Computed values

1. reduced-density amorphous InGaZnO₄ (ρ = 5.24 g cm⁻³), metal with a share of the trapped electrons at an O vacancy holding one H (charge -1; with two electrons trapped on metals): r²SCAN (remark: such values missed their lab check; a learned potential made the glass; some sites may ionize in a larger cell; most sites are probably less stable than at charge +1) size of the quadrupole coupling C_Q of ⁷¹Ga (highest of 7 sites where that is Ga) 33.6 MHz, scatter (1σ) of the size of the quadrupole coupling C_Q of ⁷¹Ga (over 7 sites where that is Ga) 9.1 MHz
2. amorphous oxide with a metal composition of In:Ga:Zn = 3:1:1, nearest metal to an H on metal at an O vacancy holding one H (charge +1): HSE06 on r²SCAN geometries (remark: such values missed their lab check; a learned potential made the glass) size of the quadrupole coupling C_Q of ⁷¹Ga (mean over 4 sites where that is Ga) 11.3 MHz, size of the quadrupole coupling C_Q of ⁷¹Ga (lowest of 4 sites where that is Ga) 6.8 MHz, size of the quadrupole coupling C_Q of ⁷¹Ga (highest of 4 sites where that is Ga) 14.2 MHz, scatter (1σ) of the size of the quadrupole coupling C_Q of ⁷¹Ga (over 4 sites where that is Ga) 3.3 MHz
3. amorphous Ga-Zn oxide (Ga:Zn = 2:1), nearest metal to an H on metal at interstitial H (charge -1): r²SCAN (remark: such values missed their lab check; a learned potential made the glass; most sites include a lasting rearrangement of the glass; most sites probably have a lower form) size of the quadrupole coupling C_Q of ⁷¹Ga (mean over 4 sites where that is Ga) 15.6 MHz, size of the quadrupole coupling C_Q of ⁷¹Ga (lowest of 4 sites where that is Ga) 9.8 MHz, size of the quadrupole coupling C_Q of ⁷¹Ga (highest of 4 sites where that is Ga) 26.9 MHz, scatter (1σ) of the size of the quadrupole coupling C_Q of ⁷¹Ga (over 4 sites where that is Ga) 7.8 MHz
4. Ga₂O₃ with an amorphous structure, metal with a share of the trapped electrons at an O vacancy holding one H (charge -1; with two electrons trapped on metals): LAK on r²SCAN geometries (remark: such values missed their lab check; a learned potential made the glass; some sites include a lasting rearrangement of the glass; most sites are probably less stable than at charge +1) size of the quadrupole coupling C_Q of ⁷¹Ga (mean over 22 sites where that is Ga) 27.0 MHz, size of the quadrupole coupling C_Q of ⁷¹Ga (lowest of 22 sites where that is Ga) 16.9 MHz, size of the quadrupole coupling C_Q of ⁷¹Ga (highest of 22 sites where that is Ga) 40.5 MHz, scatter (1σ) of the size of the quadrupole coupling C_Q of ⁷¹Ga (over 22 sites where that is Ga) 6.0 MHz
5. amorphous ternary oxide containing indium and gallium in a mole ratio of 1 to 1, nearest metal to an H on metal at an O vacancy holding two H (charge +2): HSE06 on r²SCAN geometries (remark: such values missed their lab check; a learned potential made the glass; some sites aren't minima in HSE06) size of the quadrupole coupling C_Q of ⁷¹Ga (mean over 4 sites where that is Ga) 20.4 MHz, size of the quadrupole coupling C_Q of ⁷¹Ga (lowest of 4 sites where that is Ga) 14.2 MHz, size of the quadrupole coupling C_Q of ⁷¹Ga (highest of 4 sites where that is Ga) 25.6 MHz, scatter (1σ) of the size of the quadrupole coupling C_Q of ⁷¹Ga (over 4 sites where that is Ga) 6.0 MHz
6. amorphous In-Ga-Zn oxide (In:Ga:Zn = 1:3:2), metal with a share of the trapped electrons at interstitial H (charge -1; with two electrons trapped on metals): HSE06 on r²SCAN geometries (remark: such values missed their lab check; a learned potential made the glass; some sites include a lasting rearrangement of the glass; most sites are probably less stable than at charge +1) size of the quadrupole coupling C_Q of ⁷¹Ga (highest of 15 sites where that is Ga) 32.9 MHz, scatter (1σ) of the size of the quadrupole coupling C_Q of ⁷¹Ga (over 15 sites where that is Ga) 6.6 MHz
7. amorphous oxide with a metal composition of In:Ga:Zn = 2:3:1, metal atom (of those within 4 Å) whose 1s level changes most at interstitial H (charge +1): r²SCAN (remark: such values missed their lab check; a learned potential made the glass) size of the quadrupole coupling C_Q of ⁷¹Ga (mean over 5 sites where that is Ga) 18.1 MHz, size of the quadrupole coupling C_Q of ⁷¹Ga (lowest of 5 sites where that is Ga) 8.1 MHz, size of the quadrupole coupling C_Q of ⁷¹Ga (highest of 5 sites where that is Ga) 25.5 MHz, scatter (1σ) of the size of the quadrupole coupling C_Q of ⁷¹Ga (over 5 sites where that is Ga) 7.5 MHz
8. amorphous oxide with a metal composition of In:Ga:Zn = 2:1:1, nearest metal to an H on metal at an O vacancy holding one H (charge -1; with two electrons trapped on metals): LAK on r²SCAN geometries (remark: such values missed their lab check; a learned potential made the glass; most sites may ionize in a larger cell; some sites aren't minima in HSE06; some sites include a lasting rearrangement of the glass; most sites are probably less stable than at charge +1) size of the quadrupole coupling C_Q of ⁷¹Ga (mean over 6 sites where that is Ga) 20.8 MHz, size of the quadrupole coupling C_Q of ⁷¹Ga (lowest of 6 sites where that is Ga) 13.5 MHz, size of the quadrupole coupling C_Q of ⁷¹Ga (highest of 6 sites where that is Ga) 27.9 MHz, scatter (1σ) of the size of the quadrupole coupling C_Q of ⁷¹Ga (over 6 sites where that is Ga) 5.8 MHz